At the LDA level, GaIn₃Se₂Te₂ in #6 (remark: doubtful: it includes the strain energy of another functional's geometry) shows an E_f of -0.37 eV atom⁻¹.

At the LDA level, Cl₂Ni₃O₁₀Se₄ in #12 (remark: not the ground state; doubtful) shows a computed largest gap near E_F of 1.191 eV.

At the PET-OMat-S (machine-learned potential) level, a neutral Zn-on-Ti antisite (site 2 of 2) in Ti3Pt2PdZnIn2 in Amm2 (27-atom cell, from the pure elements) (remark: doubtful: it relaxed to a cell whose proportions differ from the given one's by over 8%) shows a defect formation enthalpy ΔH_f of 0.78 eV.

At the PBEsol level, S-site B in PdS₄Zr₂ in #141 (1 in 16) shows a lattice constant a of 7.348 angstrom, a c-axis lattice parameter of 10.30 angstrom, an average nearest-neighbor distance at the 4-coordinate dopant site of 2.275 angstrom and a change in average atomic volume of -1.670 %.